Calculated properties

A substitutional tellurium impurity at the antimony site (site 1 of 3) in In8P5Sb3 in Pm, #6 (1 of 6 replaced) was studied in OFR2, where its calculated energy gap between occupied and unoccupied states equals 0.000 eV.
A neutral He interstitial in Cd2Sn2AsSb3 in C2 (32-atom cell) was studied in HSE06 hybrid DFT, where its calculated energy gap between occupied and unoccupied states equals 0.114 eV.
A substitutional arsenic impurity at the sulfur site (2-fold site) in NaBS2 in R-3c, #167 (1 of 24 replaced) was studied in r2SCAN0, where its calculated energy gap between occupied and unoccupied states equals 2.317 eV, its cell spin magnetic moment equals 1 Bohr magnetons and its max. atomic spin moment m_s equals 0.358 Bohr magnetons.
A neutral Mg vacancy (site 2 of 2) in Mg3Ga2Si3N8 in P-4 (32-atom cell) was studied in B3PW91, where its calculated energy gap between occupied and unoccupied states equals 1.796 eV, its cell spin magnetic moment equals 2 Bohr magnetons and its max. atomic spin moment m_s equals 0.342 Bohr magnetons.
A neutral germanium-site vacancy (site 8 of 11) in SnGe15 in Amm2, #38 (32 atoms per supercell) was studied in GFN1-xTB (tight binding), where its calculated energy gap between occupied and unoccupied states equals 0.000 eV.
A substitutional germanium impurity at the gallium site (site 2 of 5) in In3Ga5P8 in Cm, #8 (1 of 15 replaced) was studied in r2SCAN meta-GGA, where its calculated energy gap between occupied and unoccupied states equals 0.000 eV.
Within r2SCAN meta-GGA, a substitutional phosphorus impurity at the sulfur site (next to 2 Cr) in LaCrS3 in Pnma, #62 (1 of 24 replaced) is found to have a calculated energy gap between occupied and unoccupied states of 0.098 eV.
Within mBJ, Ta3Nb3AsP5 in Cm, #8 is found to have a calculated energy gap between occupied and unoccupied states of 0.000 eV.
A neutral tellurium-site vacancy (site 7 of 7) in Pb4Cd2SnTe7 in Cm, #8 (42 atoms per supercell) was studied in GGA-PBEsol, where its calculated energy gap between occupied and unoccupied states equals 0.000 eV.
Within rVV10, a substitutional lead impurity at the arsenic site (3-fold site) in As4Se3 in R-3m, #166 (1 of 28 replaced) is found to have a calculated energy gap between occupied and unoccupied states of 0.000 eV.
Within HSE06 hybrid DFT, a substitutional lead impurity at the aluminum site (site 3 of 7) in Al7P2AsSb4 in R3m, #160 (1 of 28 replaced) is found to have a calculated energy gap between occupied and unoccupied states of 0.000 eV.
A neutral In-on-Sb antisite (next to 1 Al and 3 In) in In3Al3P4Sb2 in P1 (24-atom cell) was studied in AM05, where its calculated energy gap between occupied and unoccupied states equals 0.000 eV.
Within HSE06 hybrid DFT, KNaSmNbO5 in P4/nmm, #129 is found to have a calculated energy gap between occupied and unoccupied states of 0.099 eV and a max. atomic spin moment m_s of 4.990 Bohr magnetons.
Ga7P2As2Sb3 in P1, #1 was studied in DFT-LDA, where its calculated energy gap between occupied and unoccupied states equals 0.000 eV.
Neutral interstitial chlorine in CsCaMnCl6 in C2, #5 (27 atoms per supercell) was studied in HSE06 hybrid DFT, where its calculated energy gap between occupied and unoccupied states equals 1.420 eV, its cell spin magnetic moment equals 11 Bohr magnetons and its max. atomic spin moment m_s equals 3.840 Bohr magnetons.
A substitutional antimony impurity at the sulfur site (site 5 of 5) in Mg3Zn5S5Te3 in P3m1, #156 (1 of 15 replaced) was studied in RS-DDH, where its calculated energy gap between occupied and unoccupied states equals 0.000 eV, its cell spin magnetic moment equals 0.999 Bohr magnetons and its max. atomic spin moment m_s equals 0.228 Bohr magnetons.
A substitutional selenium impurity at the iodine site in InTeI in C2/m, #12 (1 of 12 replaced) was studied in HSE06+D3(BJ), where its calculated energy gap between occupied and unoccupied states equals 1.021 eV, its cell spin magnetic moment equals 1 Bohr magnetons and its max. atomic spin moment m_s equals 0.584 Bohr magnetons.
Within PBEsol+D3(BJ), InAlAsSb in Pm, #6 is found to have a calculated energy gap between occupied and unoccupied states of 0.173 eV.
Within GGA-PBEsol, a 2D sheet of NiTeS is found to have a calculated energy gap between occupied and unoccupied states of 0.000 eV.
A neutral xenon interstitial in Y2NiF8 in C2/m, #12 (33 atoms per supercell) was studied in GGA-PBEsol, where its calculated energy gap between occupied and unoccupied states equals 0.541 eV.
Within DD-r2SCANH, a substitutional bismuth impurity at the magnesium site in MgCd3S2Se2 in R3m, #160 (1 of 4 replaced) is found to have a calculated energy gap between occupied and unoccupied states of 1.088 eV, a cell spin magnetic moment of 1 Bohr magnetons and a max. atomic spin moment m_s of 0.332 Bohr magnetons.
A neutral Ru vacancy in CeRu4P12 in Im-3 (34-atom cell) was studied in r2SCAN meta-GGA, where its calculated energy gap between occupied and unoccupied states equals 0.000 eV.
Within GGA-PBEsol, a substitutional iridium impurity at the rhodium site in La7Rh3 in P63mc, #186 (1 of 12 replaced) is found to have a calculated energy gap between occupied and unoccupied states of 0.000 eV.
Within DFT-LDA, Nb substituting for Si in Mg2SiO4 in Cmc21 (1 in 6) is found to have a calculated energy gap between occupied and unoccupied states of 0.578 eV.